Calculated properties

alpha-gallium mononitride, defect pair of an aluminum dopant on a gallium site and the fluorine interstitial, charge +1, Cs symmetry, atom: the defect's Al, with 1 F and 3 N as neighbours; r2SCAN; single-atom (Einstein) wavenumber (stiffest axis, with all other atoms held): 515 cm-1; single-atom (Einstein) wavenumber (middle axis, with all other atoms held): 504 cm-1; single-atom (Einstein) wavenumber (softest axis, with all other atoms held): 371 cm-1
an isolated pair of neutral Se and Hg atoms, lowest electronic state found, classical scattering by the repulsive part of the potential, Hg striking Se at rest, by laboratory energy; scalar-relativistic r2SCAN (remark: not checked against measurements); nuclear stopping cross section (at 354 eV): 708 eV Å²; nuclear stopping cross section (at 1062 eV): 1400 eV Å²; nuclear stopping cross section (at 3540 eV): 2670 eV Å²; nuclear stopping cross section (at 10620 eV): 4410 eV Å²
electron-induced loss of a singly charged fluorine cation from gas-phase GeF3(NH2) leaving neutral GeF2(NH2) and 2 free electrons; PBE0-D3(BJ)//ωB97X-D3(BJ) (remark: not checked against measurements); thermochemical threshold energy at 0 K: 22.59 eV
amorphous InGaZnO4 of low density (4.75 g/cm³), Ga atom (bonded to 4 O; 3.29 Å from the defect) at an O vacancy holding two H (charge +2; as one H on metal and a hydroxyl; the missing O was bonded to 2 In and 1 Ga; nearest metals Ga at 1.7 Å, In at 2.0 Å, In at 2.4 Å, Ga at 3.3 Å and Zn at 3.8 Å); LAK on r2SCAN geometries (remark: such values missed their lab check; a learned potential made the glass); quadrupole coupling C_Q of ⁷¹Ga: 33.5 MHz
HfO2/nitrided SiO2 bilayer on a (001)-oriented silicon substrate, O atom (bonded to 1 Si at 1.60 Å and 1 Hf at 1.95 Å with an angle of 130°; 0.8 Å into the amorphous SiO2 from the SiO2/HfO2 interface nearest the channel's lower face) in a stack; HSE06 ΔSCF (remark: atoms' shifts narrowly missed their lab check; one small model of the interface); core-level O 1s binding-energy shift (relative to the mean line inside the amorphous SiO2 on the channel's upper face): -0.84 eV
adsorbed SiBrCl3 on Si-terminated TaSi2(10-12); r2SCAN+rVV10//rev-vdW-DF2 (remark: the same calculation in rev-vdW-DF2 missed its lab check on binding energies); harmonic free energy of adsorption at 10 Pa (200 °C): 0.81 eV; harmonic free energy of adsorption at 10 Pa (300 °C): 1.05 eV; harmonic free energy of adsorption at 10 Pa (400 °C): 1.30 eV
MoF dissociation step (MoF(a) → Mo(a) + F(a)) on Mo(110) with an existing carbon adlayer of 8.9 atoms/nm², slab cell with a surface area of 1.12 nm²; optB88-vdW//rev-vdW-DF2 (remark: the same calculation in rev-vdW-DF2 missed its lab check on clean surfaces' barriers; the surface itself rearranges; the layer rearranges into a lower form than its reference; the layer has a lower arrangement that the search missed; the barrier may be too high, as the path starts above the reactants' lowest state; the layer rearranges into a higher form than its reference, and a lower one may exist; may include a further rebuilding of the surface; the barrier may be too low, as DFT didn't follow the whole path); reverse activation barrier from the separately adsorbed products: 1.37 eV
hexagonal tantalum diboride; RPBE + Boltzmann transport with electron-phonon scattering (remark: the same calculation in r2SCAN missed its lab check); phonon-limited resistivity at 295 K (along a): 11.8 μΩ cm; phonon-limited resistivity at 295 K (along c): 11.7 μΩ cm; phonon-limited resistivity at 295 K (from the conductivity's mean over directions): 11.8 μΩ cm; electron mean free path at 295 K, as ρλ over the phonon-limited resistivity: 4.98 nm
aqueous cleavage of the Si-O bond of Si(OH)3-OSi(OH)3 (a cluster model of SiO2) by water (helped by acetic acid), 3 added explicit waters, c(etchant) = 1 mol/L, along the associative path; PBE0-D3(BJ)/SMD//B3LYP-D4 (remark: this method missed its lab check); Gibbs energy barrier at 25 °C (largest rise from the reactants or any minimum reached first): 81.1 kJ/mol; log10 of the Eyring rate per bond in s⁻¹ (25 °C, 1 mol/L of etchant): -1.4
transition state in the aqueous cleavage of the Si-H bond of Si(BH3⁻)(SiH3)(OH)-H (a cluster model of silicon with boron) by HF2⁻, 3 further explicit waters, etchant at 1 mol/L, direct path with no adduct; at this point: Si-F forms, Si-H breaks and H transfer; ωB97M-V/SMD//B3LYP-D4 (remark: continuum solvation is poor at so high a charge); Si-H Wiberg bond order (bond to the leaving group): 0.30; intrinsic atomic orbital charge on the central Si: 1.08 e; intrinsic atomic orbital charge on the leaving H: -0.30 e; Si-F Wiberg bond order (forming bond): 0.40
gaseous ZrCp(NMe2), name: (cyclopentadienyl)(dimethylamido)zirconium; ωB97M-V//ωB97X-D3(BJ); ground-state spin multiplicity: 3
amorphous mixed oxide of indium, gallium and zinc in the atomic proportions 5:1:3, O atom (bonded to 2 In and 1 Ga at 1.84 to 2.14 Å), non-defective cell, melt-quench realization 4; r2SCAN (remark: such values missed their lab check; a learned potential made the glass); quadrupole coupling C_Q of ¹⁷O: 5.71 MHz; field-gradient asymmetry η: 0.32
interstitial hydrogen in amorphous indium gallium zinc oxide (In:Ga:Zn = 2:1:3), EF = E_CBM, μ = ½E(H2); DD-PBE0 (remark: a learned potential made the glass; not checked against measurements); standard deviation over sites of the formation energy (charge +1): 0.23 eV; standard deviation over sites of the formation energy (charge -1, counting only the hydride at -1): 0.31 eV
the gas-phase dissociative ionization e⁻ + NbO(NH2) → Nb(NH2)⁺ + O + 2 e⁻; B2GP-PLYP-D3(BJ)//ωB97X-D3(BJ) (remark: not checked against measurements); thermochemical threshold energy at 0 K: 14.04 eV
reaction Ru(C2H5)Cp(CO)2(g) + 5/2 N2H4(g) → Ru(s) + C2H4(g) + 5 HCN(g) + 2 CO(g) + 11/2 H2(g); ωB97M(2) with measured sublimation enthalpies (remark: the same calculation in ωB97M-V missed its lab check); reaction enthalpy at 298 K: 5.47 eV
P-3m1 Pt2Al3(01-12) with 8.0 O atoms per nm², deposited at random and annealed, mean of 2 samples, 151 Å² surface cell; r2SCAN + Boltzmann transport (remark: this method missed its lab check on pure metals); diffuseness 1 - p of electron scattering (share of drift momentum lost, 0 if specular): 0.858; added resistivity times thickness per surface of a thick film (averaged over current directions): 24.78 μΩ cm nm; added resistivity times thickness per surface of a thick film (current along [2-1-10]): 19.79 μΩ cm nm; added resistivity times thickness per surface of a thick film (current along [01-1-1]): 29.77 μΩ cm nm